According to rev-vdW-DF2, a bilayer of BiTeI (I-Bi-Te from the bottom) on BiTeI (Te-Bi-I from the bottom) sliding from AbC AcB to AbC BaC stacking (sites lettered from the bottom, anions in capitals) (remark: the same calculation in r2SCAN+rVV10 missed its lab check; sensitive to the choice of valence shells) has a width of a shear domain wall (Frenkel-Kontorova model) of 3.05 nm.
At the r2SCAN+rVV10 level, a bilayer of α-In<sub>2</sub>Se<sub>3</sub>-type In<sub>2</sub>S<sub>3</sub> (fourfold side down) on α-In<sub>2</sub>Se<sub>3</sub>-type In<sub>2</sub>S<sub>3</sub> (fourfold side up) sliding from AcBbA BcCaB to AcBbA CaAbC stacking (strain: -2% biaxial, stacking order: bottom → top, anions: uppercase) (remark: this method missed its lab check; a layer's own planes slip at some shifts, so it may keep its form only by symmetry) shows a width of a shear domain wall (Frenkel-Kontorova model) of 3.84 nm.